| Formula | Symmetry | Theory | Total magnetic moment per atom [μB per atom] |
|---|---|---|---|
| orthorhombic KBiCrO3 | Imm2 | PBE | 0.48 |
| tetragonal Nb3Fe3Ga2C2 | P-4m2 | RPBE | 0.55 |